DFT results

Calculations on Fe1 Lu1 Mg1 O4 in R3m, #160 with r²SCAN+U yield a formation energy per atom of -2.86 eV atom⁻¹.